DFT results

compound  space group  system  functional  remark  isotropic ²⁷Al hyperfine coupling a [MHz]  axial ²⁷Al hyperfine coupling b (A∥ = a + 2b) [MHz]
wurtzite AlN  P63mc  B on Al's site next to B on Al's site, charge +1, spin 1/2, about C1 symmetry, nucleus: Al with 4 N at 1.85 to 1.96 Å, 1.96 Å from the atom with the most spin  PBEsol on HSE06 geometries  the isotropic part lacks core polarization  -20.3  0.88
alpha-Al2O3  -  Ca_Al–Zn_Al complex, charge -1, spin 1/2, about C1 symmetry, nucleus: Al with 6 O at 1.85 to 1.98 Å, 1.85 Å from the atom with the most spin  r²SCAN on HSE06 geometries  the isotropic part lacks core polarization  -13.8  0.68